{"formula": "Al4CdZn3As4O4", "sg": "P1", "xc": "DFT-PBEsol", "effective mass of electrons [m₀]": 0.10}
{"formula": "ZnBeO2", "sg": "I-42d", "xc": "PET-OMAD-S+D3(BJ) (machine-learned potential)", "volume per atom [Å³/atom]": 8.8}
{"formula": "ZnPd3", "sg": "I4/mmm", "xc": "DFT-HSE06", "remark": "without LO-TO splitting", "maximum zone-center phonon frequency (no LO-TO splitting) [cm-1]": 214}
{"formula": "AlMn2AgO4", "sg": "I-42m", "xc": "DFT-HSE06", "remark": "not the ground state", "net magnetic moment μ [μB/atom]": 1.25}
{"formula": "W2Ru3Ir3", "sg": "P-6m2", "xc": "DFT-PBEsol", "electrical resistivity at 300 K [μΩ cm]": 10.9}
{"formula": "BiZn3I3", "sg": "Pm", "case": "with the lattice vectors of Zn3SbI3", "xc": "DD-r²SCANH", "calculated band gap [eV]": 1.53}
{"formula": "PtIrScMg", "sg": "F-43m", "xc": "PET-MAD-S 1.6 (machine-learned potential)", "ΔEf [eV/atom]": -0.97}
{"formula": "Li2AgAuS2", "sg": "C2/m", "xc": "DFT-PBEsol", "highest zone-center phonon frequency of the computed cell [cm-1]": 409.4, "ΔE_mix vs. Cmme LiAgS and Cmme LiAuS [meV atom⁻¹]": -9.436}